DFT results

Sb replacing Si at the (211) twin in C11b-structured MoSi2 (substituting for Si 2.5 Å from the boundary plane, one solute atom per 0.85 nm²) was studied in r2SCAN (remark: not checked against measurements), where its segregation energy from a substitutional site in bulk MoSi2 (negative if bound) equals -0.26 eV.
Within r2SCAN, C substituting for Si at the tetragonal MoSi2(110)/N-terminated TiN(111) coincidence interface (substituting for Si 1.2 Å from the interface plane, one solute atom per 0.71 nm², matched at 4:9 surface cells, rotated by 0.1°, TiN strained by 0.9% and 0.6%) (remark: not checked against measurements; an idealized interface, with no sites tried inside the TiN) is found to have a segregation energy from a substitutional site in bulk MoSi2 (negative if bound) of -1.46 eV.